We ran r2SCAN meta-GGA on the (11-20) surface of CuPt-ordered InAlP2 (R3m) (6.1 Å film) (remark: doubtful: it includes the strain energy of another functional's geometry) and found that its surface energy σ is 0.88 J/m².

We ran GGA-PBEsol on the (001) rocksalt HfN surface (#225) (film 11.2 angstroms in thickness) and found that its surface energy σ is 1.67 J/m².

We ran PBE+D3(BJ) on the (010) Al$_{5}$Cu$_{2}$ surface (#2) (film 17.0 angstroms in thickness) and found that its DOS within ~0.2 eV of E$_{F}$ is 0.410 states/eV per atom.

When the point defect V$_\text{Hf}^{0}$ in InHf$_{3}$N$_{4}$ (#221) (simulation box of 32 atoms) is calculated with GGA-PBEsol, the average outward movement of the atoms coordinating the defect site is 0.089 Å and the displacement d$_{max}$ of the most displaced host atom is 0.165 Å.

We ran r2SCAN meta-GGA on the point defect V$_\text{Si}^{0}$ (site 2 of 2) in GeSi$_{3}$O$_{8}$ (#10) (simulation box of 48 atoms) (remark: doubtful: the moment doesn't fit the electron count, so bands are partly filled on this k-mesh) and found that its total magnetic moment per cell is 3.88 μ_B and its maximum local spin moment is 0.374 μ_B.

When the (110) CoScTe surface (#216) (film 6.4 angstroms in thickness) is calculated with GGA-PBE, the theoretical band gap E$_{g}$ is 0.00 eV.

When a slab cut parallel to the (11$\bar{2}$0) plane of HgCdTe$_{2}$ (~7 Å slab cut parallel to {110} of the cubic parent structure, with Se occupying the outermost Te sites) is calculated with HSE06@PBE, the theoretical minimum vertical band gap is 1.317 eV.

When the point defect Te$_\text{i}^{0}$ in tetragonal InTlTe$_{2}$ (simulation box of 32 atoms) is calculated with HSE06@PBE (remark: doubtful: the step to a band edge, which was taken from another method's bands, may not hold here), the theoretical width of the largest electronic gap close to E$_{F}$ is 0.769 eV and the theoretical occupied-unoccupied gap is 0.769 eV. Measurements on undoped InTlTe2 (I4/mcm) find a band gap of 0.86 eV (indirect).